* O dangling bond with a single Si back-bond near the SiO2/Si(110) interface, 5.7 Å into the amorphous SiO2 from interface 1, total charge 0, reaction: O-H + H′2 → O-H′ + HH′: DFT (r2SCAN) (remark: one path at one site in one model; the same calculation in HSE06 missed its lab check) IS energy vs. isolated neutral passivated site + H2(g) 0.03 eV, transition-state energy relative to the isolated neutral passivated site and gas-phase H2 2.76 eV, energy of the final configuration relative to an isolated uncharged passivated centre and one H2 molecule in vacuum 0.03 eV
* interfacial Si dangling bond with two Si and one Ge neighbours at HfO2/SiO2 on Si0.75Ge0.25(001) coherently strained to Si, 0.4 Å into the Si0.75Ge0.25 from interface 1, the upper (001) face of Si0.75Ge0.25 against SiO2, total charge 0, reaction: Si-H + H′2 → Si-H′ + HH′: RPBE (remark: one path at one site in one model; the same calculation in HSE06 missed its lab check) IS energy vs. isolated neutral passivated site + H2(g) 0.00 eV, energy of the final configuration relative to an isolated uncharged passivated centre and one H2 molecule in vacuum 0.34 eV